Calculated properties

Q: What does PBE0 give for LaYTa$_2$O$_8$ (lanthanum yttrium tantalum oxide) in I-4, No. 82?
A: The calculated band gap E$_g$ is 6.90 eV.

Q: What does PBEsol0 give for In4Al2P3Sb2As in R3?
A: The calculated band gap E$_g$ is 1.14 eV.

Task: estimate the HSE06+D3(BJ) result for C$_8$H$_{12}$Se$_4$ in P-1, No. 2.
Answer: calculated band gap E$_g$ 2.19 eV

Q: What does DD-RSH-CAM give for C$_8$H$_{24}$Ga$_2$N$_2$ in P2$_1$/c, No. 14?
A: The calculated band gap E$_g$ is 8.49 eV.

Q: What does HSEsol give for InGaO3 in P61 (-2% uniaxial strain along [0001])?
A: The calculated band gap E$_g$ is 3.55 eV.
In the lab, unstrained InGaO3 (β-Ga2O3 type, C2/m) shows a band gap of 3.3 eV (approximate).

Q: What does optB88-vdW give for W$_3$Pt intermetallic in Pm-3n, No. 223 (on the lattice of Nb3Pt)?
A: The calculated band gap E$_g$ is 0.00 eV.

Task: estimate the HSE06 result for Sn$_3$Ge$_2$Si$_7$ in P3m1, No. 156 (-2% biaxial strain in the (11-20) plane).
Answer: calculated band gap E$_g$ 0.45 eV

Task: estimate the HSE06+D3 result for CTe$_2$ in Cmce, No. 64.
Answer: calculated band gap E$_g$ 1.49 eV